ordered Mg0.5Zn0.5O (P3m1, trigonal) by DFT (LDA) -> lowest zone-centre optic mode frequency (negative when imaginary) 134.5 cm⁻¹, average high-frequency dielectric constant 3.716, orientationally averaged refractive index in the long-wavelength limit 1.928
LiAgO (I4/mmm, tetragonal) by DFT-PBE -> lowest zone-centre optic mode frequency (negative when imaginary) 68.99 cm⁻¹